Computed values

Compound  Symmetry  System  Method  Closest B-Si contact [angstrom]  Closest B-Zr contact [angstrom]  Distance from B to the nearest ideal Si lattice site (vacant) [angstrom]  d(B–nearest vacant Zr site) [angstrom]
ZrSi2 (zirconium disilicide)  Cmcm  B bound to the Zr vacancy, B next to 3 Si and 1 Zr, host Si displaced off the lattice sites  r2SCAN  2.07  2.69  0.31  2.9